Computed values

1. solid Ga(C7H13N)(N3)H2 (C7H13N has SMILES C1CN2CCC1CC2), molecular crystal, space group P21/c, 8 formula units per primitive cell, an ordered model of a disordered crystal: rev-vdW-DF2 mean Ga-N bond length 2.025 Å, shortest intermolecular N-H contact 2.52 Å, shortest intermolecular H-H contact 2.15 Å, shortest intermolecular N-C contact 3.28 Å, shortest intermolecular Ga-N contact 3.03 Å
2. solid Ga(C11H22N3Si2)(Me)2 (C11H22N3Si2 has SMILES C[Si](C)(C)[N-]c1cccc(N[Si](C)(C)C)n1), molecular crystal, space group P21/c, 4 formula units per primitive cell, hypothetical packing copied from the Al analogue: rev-vdW-DF2 mean Ga-N bond length 2.047 Å, mean Ga-C bond length 1.978 Å, shortest intermolecular C-H contact 2.65 Å, shortest intermolecular H-H contact 2.17 Å, shortest intermolecular C-C contact 3.33 Å, shortest intermolecular Ga-C contact 3.88 Å
3. solid Ga(C14H28NSi3)(Et)2 (C14H28NSi3 has SMILES C[Si](C)(C)[C-]([Si](C)(C)C)[Si](C)(C)c1ccccn1), molecular crystal, space group P-1, 2 formula units per primitive cell, hypothetical packing copied from the Al analogue: rev-vdW-DF2 mean Ga-N bond length 2.099 Å, mean Ga-C bond length 2.034 Å, shortest intermolecular C-H contact 2.69 Å, shortest intermolecular H-H contact 2.20 Å, shortest intermolecular C-C contact 3.60 Å
4. solid Ga2(NHtBu)2H4, molecular crystal, space group Pccn, 4 formula units per primitive cell: rev-vdW-DF2 mean Ga-N bond length 2.019 Å, shortest intermolecular H-H contact 1.98 Å, shortest intermolecular C-C contact 3.45 Å, shortest intermolecular C-H contact 3.00 Å, shortest intermolecular Ga-C contact 4.25 Å
5. solid Ga2(NMe2)4(Me)2, molecular crystal, space group P21/c, 4 formula units per primitive cell, an ordered model of a disordered crystal: rev-vdW-DF2 mean Ga-N bond length 1.988 Å, mean Ga-C bond length 1.975 Å, shortest intermolecular C-H contact 2.67 Å, shortest intermolecular H-H contact 2.12 Å, shortest intermolecular N-H contact 2.67 Å, shortest intermolecular Ga-C contact 4.12 Å